Simulation summary

Ru3Ga (P63/mmc), (0001) surface, 4.3 Å film | GGA-PBEsol | mean NN distance: 2.562 Å | separation of the film's two opposite outermost atomic planes: 2.441 Å | shortest interatomic distance: 2.515 Å
NbRu2Al (P4/mmm), (110) surface, 4.4 Å film | PET-MAD-S 1.6 (machine-learned potential) | surface formation energy: 2.45 J m⁻²
BiSbSeS2, 2D slab | GGA-PBE (remark: doubtful) | E_vac − E_VBM: 5.99 eV
LiAg2Cd (Fm-3m, No. 225), (1 1 0) surface, 11.7 Å film | r²SCAN+D3(BJ) (remark: doubtful: it includes the strain energy of another functional's geometry) | surface formation energy: 1.02 J m⁻²